First-principles data

r2SCAN meta-GGA predicts that a Zn atom (bonded to 4 O; 2.53 Å from the defect) at interstitial H (charge +1; as a hydroxyl; nearest metals Ga at 2.4 Å, Zn at 2.5 Å, Ga at 2.7 Å, Ga at 3.4 Å and Zn at 3.5 Å) in amorphous InGaZnO4 of low density (5.24 g/cm³) (remark: such values missed their lab check; a learned potential made the glass; the sign means little, as η is near 1) has a quadrupole coupling C_Q of ⁶⁷Zn of -17.1 MHz and a field-gradient asymmetry η of 0.98.